First-principles data

Calculations on the (210) surface of ZrPdSn (Pnma) with r2SCAN meta-GGA (remark: perhaps lowered by a distortion) yield a γ_surf of 1.4 J/m^2.
With r2SCAN0, we obtain for triclinic Ca16O48RuZr15 (P-1) a cell volume per atom of 13 Å^3/atom.
Calculations on Mn5Pd (Cmmm) with r2SCAN meta-GGA yield a calculated density of 7.24 g/cc, an energy relative to competing phases of 17 meV per atom, an atomization energy per atom of 3.54 eV per atom and an electronic density of states at the Fermi level N(E_F) of 0.68 per eV per atom.
Calculations on orthorhombic InZnZr (Cmmm) with r2SCAN, with faces that a learned potential relaxed and DFT didn't yield a formation energy of a 5 nm nanoparticle from MLIP-relaxed slabs (no DFT relaxation) of -0.115 eV per atom.
With r2SCAN meta-GGA, we obtain for cubic Ag3Ge3P6Sn2 (I-43m) a modulus of rigidity of 37 GPa and an elastic modulus (E) of 94 GPa.
With r2SCAN meta-GGA, we obtain for rhombohedral Ni3Si4 (R-3m) a modulus of rigidity of 70 GPa and an elastic modulus (E) of 184 GPa.
Calculations on hexagonal Ni2SiTi (P6_3/mmc) with r2SCAN meta-GGA yield a calculated density of 6.50 g/cc, an energy relative to competing phases of 43 meV per atom, an atomization energy per atom of 5.37 eV per atom and an electronic density of states at the Fermi level N(E_F) of 0.74 per eV per atom.
With DFT (PBEsol), we obtain for orthorhombic GaTiV2 (Cmcm) an incompressibility of 156 GPa.
With r2SCAN meta-GGA, we obtain for triclinic ordered Hf0.75Zr0.25O2 (P-1) a ΔH_f of -3.8 eV per atom.
Calculations on the (10-10) surface plane of hexagonal Bi2FeY6 (P-62m) with r2SCAN meta-GGA yield a γ_surf of 0.8 J/m^2.
Calculations on tetragonal Ba4H6O (P4_2/nmc) with r2SCAN meta-GGA yield a calculated density of 3.81 g/cc, an energy relative to competing phases of 38 meV per atom and an atomization energy per atom of 3.25 eV per atom.
Calculations on the (111) surface of MnGaGe (P4/nmm) with the study of adsorption in BEEF-vdW (on RPBE's structures) yield a standard deviation of the oxygen adsorption energy over the BEEF-vdW ensemble of 0.22 eV, a standard deviation of the nitrogen adsorption energy over the BEEF-vdW ensemble of 0.22 eV and a BEEF-vdW ensemble standard deviation of E_ads(N) − E_ads(O) of 0.20 eV.